* PbCdS2 (R-3m): r²SCAN mean Bader charge (Pb) 1.07 e, mean Bader charge (Cd) 1.00 e, mean Bader charge (S) -1.03 e
* cubic CaGd2O4 (Fd-3m): r²SCAN mean Bader charge (Ca) 1.60 e, mean Bader charge (Gd) 2.09 e, mean Bader charge (O) -1.44 e
* I-Cu2MoS4: r2SCAN+rVV10 mean Bader charge (Cu) 0.53 e, mean Bader charge (Mo) 1.47 e, mean Bader charge (S) -0.63 e
* rhombohedral K6ZnF12 (R-3): r²SCAN mean Bader charge (K) 0.90 e, mean Bader charge (Zn) 1.71 e, mean Bader charge (F) -0.59 e
* trigonal Rb3Ca2PbBr9 (P-3m1): r2SCAN+rVV10 mean Bader charge (Rb) 0.90 e, mean Bader charge (Ca) 1.54 e, mean Bader charge (Pb) 1.22 e, mean Bader charge (Br) -0.78 e
* ZrTiN2 (R-3m): r²SCAN mean Bader charge (Zr) 1.98 e, mean Bader charge (Ti) 1.82 e, mean Bader charge (N) -1.90 e
* tetragonal CrRh5Cu2 (I4/mmm): r²SCAN mean Bader charge (Cr) 1.04 e, mean Bader charge (Rh) -0.28 e, mean Bader charge (Cu) 0.17 e
* monoclinic La3Mg2Co2 (C2/m): r²SCAN mean Bader charge (La) 0.92 e, mean Bader charge (Mg) -0.14 e, mean Bader charge (Co) -1.24 e
* tetragonal Sr2NiRh4Sn3 (P-4m2): r²SCAN mean Bader charge (Sr) 1.41 e, mean Bader charge (Ni) -0.06 e, mean Bader charge (Rh) -0.88 e, mean Bader charge (Sn) 0.25 e
* orthorhombic ordered Ba0.5Ca0.5Mg5 (Pmmm): r²SCAN mean Bader charge (Ba) 1.05 e, mean Bader charge (Ca) 1.32 e, mean Bader charge (Mg) -0.24 e
* monoclinic (H5O2)(BF4) (P21/c): r2SCAN+rVV10 mean Bader charge (H) 0.67 e, mean Bader charge (B) 2.52 e, mean Bader charge (O) -1.22 e, mean Bader charge (F) -0.85 e
* trigonal CrPaOsO6 (P-31c): r2SCAN+U mean Bader charge (Cr) 1.83 e, mean Bader charge (Pa) 2.93 e, mean Bader charge (Os) 2.11 e, mean Bader charge (O) -1.14 e
* monoclinic LiBeInBr4 (P21/m): r2SCAN+rVV10 mean Bader charge (Li) 0.91 e, mean Bader charge (Be) 1.68 e, mean Bader charge (In) 0.78 e, mean Bader charge (Br) -0.84 e
* hexagonal LaBr3: r2SCAN+rVV10 mean Bader charge (La) 2.02 e, mean Bader charge (Br) -0.67 e
* Rb6CrF12 (P-1): r²SCAN mean Bader charge (Rb) 0.91 e, mean Bader charge (Cr) 2.31 e, mean Bader charge (F) -0.65 e
* triclinic Ni2Zn13 (P-1): r²SCAN mean Bader charge (Ni) -0.36 e, mean Bader charge (Zn) 0.06 e
* tetragonal VMnPd2 (P4/mmm): r²SCAN mean Bader charge (V) 1.04 e, mean Bader charge (Mn) 0.63 e, mean Bader charge (Pd) -0.83 e
* monoclinic RbSbCl6 (C2/c): r2SCAN+rVV10 mean Bader charge (Rb) 0.89 e, mean Bader charge (Sb) 2.36 e, mean Bader charge (Cl) -0.54 e
* orthorhombic Y3Cu4Ge4 (Immm): r²SCAN mean Bader charge (Y) 1.67 e, mean Bader charge (Cu) -0.25 e, mean Bader charge (Ge) -1.00 e
* La4Mn3Sb8 (I-42m): r2SCAN+rVV10 mean Bader charge (La) 1.51 e, mean Bader charge (Mn) 0.57 e, mean Bader charge (Sb) -0.97 e
* orthorhombic Mg3IrBi (Pmma): r²SCAN mean Bader charge (Mg) 1.51 e, mean Bader charge (Ir) -3.13 e, mean Bader charge (Bi) -1.40 e
* hexagonal Au7P10I (P-62m): r²SCAN mean Bader charge (Au) -0.08 e, mean Bader charge (P) 0.09 e, mean Bader charge (I) -0.34 e
* monoclinic SrAcAgTe3 (P21/m): r2SCAN+rVV10 mean Bader charge (Ag) 0.04 e, mean Bader charge (Sr) 1.51 e, mean Bader charge (Ac) 1.89 e, mean Bader charge (Te) -1.15 e
* monoclinic Sr2Pd6GeSb (C2/m): r²SCAN mean Bader charge (Sr) 1.46 e, mean Bader charge (Pd) -0.52 e, mean Bader charge (Ge) 0.20 e, mean Bader charge (Sb) 0.02 e
* Sr2AgAu3In4 (P-4m2): r²SCAN mean Bader charge (Sr) 1.45 e, mean Bader charge (Ag) -0.47 e, mean Bader charge (Au) -1.18 e, mean Bader charge (In) 0.28 e
* Fr2Cu2VTe4 (C222): r2SCAN+rVV10 mean Bader charge (Fr) 0.76 e, mean Bader charge (Cu) 0.20 e, mean Bader charge (V) 1.16 e, mean Bader charge (Te) -0.77 e
* monoclinic Ca5CuO6 (C2/m): r2SCAN+U mean Bader charge (Ca) 1.52 e, mean Bader charge (Cu) 1.10 e, mean Bader charge (O) -1.45 e
* trigonal Ac3CuMn2O9 (P-3m1): r2SCAN+U mean Bader charge (Cu) 1.09 e, mean Bader charge (Mn) 1.89 e, mean Bader charge (Ac) 2.29 e, mean Bader charge (O) -1.31 e
* Hf2ZrAu6 (C2/m): r²SCAN mean Bader charge (Hf) 1.87 e, mean Bader charge (Zr) 1.83 e, mean Bader charge (Au) -0.93 e
* tetragonal BiSc4Te3 (I4/mmm): r2SCAN+rVV10 mean Bader charge (Bi) -1.64 e, mean Bader charge (Sc) 1.52 e, mean Bader charge (Te) -1.48 e
* Ce2I3Br2 (C2/m): r2SCAN+U mean Bader charge (Ce) 1.76 e, mean Bader charge (I) -0.69 e, mean Bader charge (Br) -0.73 e
* MgRuBi (I4/mmm): r²SCAN mean Bader charge (Mg) 1.57 e, mean Bader charge (Ru) -1.06 e, mean Bader charge (Bi) -0.51 e